Computed values

formula, case, method, remark, result
"SiOCH, modeled as methylated amorphous SiO₂ with 2.8 Si-CH₃ and 1.4 OH per nm²", "reaction O-H* + Al(iBu)3 → O-Al(iBu)2* + isobutane (Al(iBu)3 = triisobutylaluminium), 1.45 nm² cell, gas at 10 Pa", transition-state theory on optB88-vdW//r²SCAN+rVV10, r2SCAN+rVV10 missed its lab check on sticking probabilities; one patch of a glass that a learned potential made; the slab may have a lower form, "lg(k_rev/s⁻¹), T = 250 °C -4.2; log10 of the reaction probability at 250 °C 0.0"
"amorphous MoO₃, OH coverage 4.1 nm⁻² (native MoOx model)", "tetrakis(dimethylamido)molybdenum adsorbed, 1.46 nm² cell", r²SCAN+rVV10, one patch of a glass that a learned potential made, "dipole moment change per cell upon adsorption (positive end outward = positive) 1.50 e Å; adsorption-energy ZPE correction 0.15 eV; adsorption entropy ΔS_ads at 250 °C and 1 bar, harmonic approximation -226 J/(mol K)"
the gas-phase reaction ZrCl3(NEt2) → ZrCl3(NHEt) + C2H4, -, ωB97M-V//PBE0-D3(BJ), not checked against measurements, "ΔH‡ (298 K), one step 308.5 kJ/mol; one-step Gibbs energy of the transition state relative to the reactants at 298 K and 1 bar 307 kJ/mol; one-step Gibbs energy of the transition state relative to the reactants at 500 K and 1 bar 305 kJ/mol; one-step Gibbs energy of the transition state relative to the reactants at 700 K and 1 bar 303 kJ/mol"
(101̄4)-oriented MgCl₂ surface, "reaction Mg* + 2 Cl* + N2H4(g) → Mg vacancy + MgCl2(N2H4)(g) at a top Mg atom (originally bonded to 5 Cl), 1.56 nm² cell", RPBE//r²SCAN+rVV10, not checked against measurements, net reaction energy per atom removed 0.92 eV
gas-phase reaction HfEtCl3 → HfEtCl2 + Cl, -, CCSD(T)//PBE0-D3(BJ), not checked against measurements, bond dissociation enthalpy at 298 K 525.2 kJ/mol
tetragonal rutile tin dioxide, Mo replacing Sn, r2SCAN, -, QTAIM charge of the Mo atom with the defect in the +2 charge state 2.94 e; QTAIM charge of the Mo atom with the defect in the +1 charge state 2.68 e
gaseous CrOCl4, name: tetrachlorooxochromium, ωB97M-V//ωB97X-D3(BJ), not checked against measurements; the double hybrid and the other functionals disagree; spin-contaminated, first vertical ionization energy 10.89 eV; adiabatic ionisation energy to the rearranged cation 9.41 eV
Al(CH3)3F adsorbed on Mo(111), -, rev-vdW-DF2, "some starts fell apart, so it may be short-lived", q_Bader(ads) -0.72 e; work function change upon adsorption at one adsorbate per 1.2 nm² 0.07 eV; highest harmonic wavenumber of the adsorbate 3008 cm-1
the reaction CH2* → CH* + H* on Si-terminated C54-TiSi2(111), -, rev-vdW-DF2, -, "length of the breaking C-H bond in the transition state 1.67 angstrom; imaginary frequency of the transition state (magnitude, rigid slab) 972 cm-1; net atomic Bader charges summed over the adsorbate in the transition state -1.77 e; E_ZPE(TS) − E_ZPE(IS) -0.13 eV"
isolated Mo adatom on Mg(0001), -, PBEsol, the same calculation in r2SCAN+rVV10 missed its lab check on metal adatoms, "E_ads (vs. isolated atom, negative = bound) -2.081 eV"
bare Co(0001) surface, "reaction Ru(tmm)(CO)3 → C7H5O3Ru* + H* (by C-H scission; Ru(tmm)(CO)3 = tricarbonyl(trimethylenemethane)ruthenium) at a full inhibitor layer of (dimethylamino)trimethylsilane (bound by SiMe3(NMe2) → SiC5H14N* + ½ H2; 2.0 per nm²), less one molecule per cell,, 1.47 nm² cell", r²SCAN+rVV10, an unconfirmed saddle, interatomic distance between the reacting carbon and hydrogen atoms at the transition state 1.74 angstrom; interatomic distance between the reacting hydrogen and cobalt atoms at the transition state 3.16 angstrom; interatomic distance between the reacting carbon and cobalt atoms at the transition state 3.24 angstrom
surface step SiN(CH₃)₂* + H* → HN(CH₃)₂* + Si* over Si-terminated NiSi₂(111), -, r²SCAN+rVV10//rev-vdW-DF2, "the same calculation in rev-vdW-DF2 missed its lab check; the saddle is only one stage's, and another may be higher; DFT didn't follow the whole path", transition-state energy relative to the separately adsorbed reactants 1.06 eV